First-principles data

Q: What does transition-state theory on r2SCAN+rVV10 (no better than guessing on published processes) give for the initial uptake of RuO4 after the inhibitor butyl(dimethylamino)dimethylsilane (100 Pa; a full layer wherever it stays) on bare Ru(0001) as against amorphous SiO2 with 4.1 × 10¹⁴ OH/cm² (under 10 Pa of precursor) (remark: this method missed its lab check on sticking probabilities; first steps on ideal surfaces, not a film's selectivity; one patch of a glass that a learned potential made; the slab has a lower form; this approach missed its lab check on selectivity; uptake on Ru(0001) may be too high; uptake on SiO2 may be too high)?
A: The log10 of the uptake rate on Ru(0001) over that on SiO2 (150 °C) is 8.4, the log10 of the uptake rate on Ru(0001) over that on SiO2 (250 °C) is 7.3 and the log10 of the uptake rate on Ru(0001) over that on SiO2 (350 °C) is 7.3.